Calculated properties

diffusion of Ca along the fcc Rh Σ5 (310)[001] symmetric tilt GB
functional: r2SCAN
remark: this method missed its lab check
segregation energy from its most stable site in bulk Rh (negative if bound): -1.76 eV

phosphorus interfacial diffusion at the coincidence-lattice interface of Rh(111) against Al-terminated Al₂O₃(0001) in its α phase, 3:1 supercell match, relative rotation 30°, with the strain (-2.2% and -2.2%) applied to Al₂O₃
functional: r2SCAN
remark: this method missed its lab check; an idealized interface; the cell's two interfaces act on each other across the thin layer
segregation energy from its most stable site in bulk Rh (negative if bound): -0.85 eV